First-principles data

crystal; symmetry; system; method; result
Co3Si; Pm-3m; +1.5% biaxial strain in the (111) plane; MGGAC; "density of electronic states g(E) within roughly 0.2 eV on either side of the Fermi level 0.641 states/eV per atom; mean Fermi velocity ⟨v_F⟩ 2.945 10⁵ m/s; spin polarization near the Fermi level -27.39 %; largest on-site spin moment 1.402 μ_B"
Ti5TaAu2; P-4m2, tetragonal; -; DFT-HSE06; density of electronic states g(E) within roughly 0.2 eV on either side of the Fermi level 0.479 states/eV per atom
CdPtSn; F-43m, cubic; -; DFT-HSE06; "density of electronic states g(E) within roughly 0.2 eV on either side of the Fermi level 0.341 states/eV per atom; mean Fermi velocity ⟨v_F⟩ 12.50 10⁵ m/s"
YTiPdCu; F-43m, cubic; -; MS1; "density of electronic states g(E) within roughly 0.2 eV on either side of the Fermi level 0.883 states/eV per atom; mean Fermi velocity ⟨v_F⟩ 3.395 10⁵ m/s; spin polarization near the Fermi level 15.17 %; largest on-site spin moment 0.616 μ_B"
SbGa2NAs2; Imm2, orthorhombic; -; DFT-HSE06; density of electronic states g(E) within roughly 0.2 eV on either side of the Fermi level 0.256 states/eV per atom
BaMgGa3; I-4m2, tetragonal; -; OFR2; density of electronic states g(E) within roughly 0.2 eV on either side of the Fermi level 0.352 states/eV per atom
Sc2AsTe; R-3m, rhombohedral; -; optB88-vdW; "density of electronic states g(E) within roughly 0.2 eV on either side of the Fermi level 0.499 states/eV per atom; mean Fermi velocity ⟨v_F⟩ 4.351 10⁵ m/s"
CaLu2Ru; P4/mmm, tetragonal; -; DFT-PBEsol; "density of electronic states g(E) within roughly 0.2 eV on either side of the Fermi level 0.651 states/eV per atom; G_Hill 30.32 GPa; Young's modulus (Voigt–Reuss–Hill average) 76.28 GPa; C11 150.3 GPa; C12 11.61 GPa; C13 26.98 GPa"